| compound | symmetry | system | functional | remark | result | observed |
|---|---|---|---|---|---|---|
| ordered Mg$_{0.2}$Cd$_{0.2}$Zn$_{0.6}$S | R3m, #160 | - | PET-OMat-S (machine-learned potential) | - | V/N 21.9 Å³/atom | - |
| Sc$_4$InGaN$_6$ | Pm, #6 | - | r2SCAN | - | calculated minimum direct band gap 1.473 eV | - |
| InScSTe2 | - | sheet | PBEsol | - | calculated minimum direct band gap 1.166 eV | - |
| 4H diamond (carbon) | - | - | GW (G₀W₀@PBE) | - | calculated minimum direct band gap 7.005 eV | C (diamond, Fd-3m): smallest direct gap 7.3 eV |
| HfSnO$_4$ | Cmmm, #65 | +3% biaxial strain in (001), no Poisson relaxation | PBEsol | - | static dielectric constant κ 20.0 | - |
| zinc oxide | F$\bar{4}$3m, #216 | [001], [110] shear strain component = +1.8% | PBE | - | m$_e$* 0.13 m_e | unstrained ZnO (P63mc): electron mass 0.28 m_e (density-of-states) |
| cubic K2SiF6 | Fm-3m | +1% biaxial strain in the (001) plane | PBE | - | softest optical mode frequency at q = 0 (negative if unstable) 10.98 cm⁻¹; ε$_∞$ (isotropic average) 1.844; directionally averaged long-wavelength refractive index 1.358; optical birefringence (extraordinary minus ordinary) -0.001 | unstrained K2SiF6 (I1_1 type, Fm-3m): refractive index 1.3391 (at 589 nm) |
| Ge$_2$SiN$_4$ | R3m, #160 | - | PBE0@PBE | - | calculated minimum direct band gap 3.893 eV | - |
| Na$_2$MnNiO$_4$ | I$\bar{4}$m2, #119 | -2.4% biaxial strain in (100), no Poisson relaxation | PBEsol | - | DOS near E$_F$ (about ±0.2 eV) 0.248 states/eV per atom; spin polarization around the Fermi energy 23.26 %; maximum site-projected spin moment 3.239 Bohr magnetons; strain-induced change in total energy 11.99 meV/atom; mean in-plane normal stress in the tension-positive convention -8.330 GPa | - |
| gallium nitride | - | biaxially strained by +2% in the (0001) plane | SevenNet-l3i5 (machine-learned potential) | - | strain-induced change in total energy 11.20 meV/atom; mean in-plane normal stress in the tension-positive convention 7.387 GPa | - |
| SnSi$_5$Ge$_6$ | Pm, #6 | - | GFN1-xTB (tight binding) | doubtful | m$_e$* 0.34 m_e | - |
| ordered NbW$_{0.5}$Mo$_{0.5}$S$_4$ | Pmm2, #25 | - | RPBE | doubtful: it includes the strain energy of another functional's geometry | E$_{form}$ -0.82 eV atom⁻¹ | - |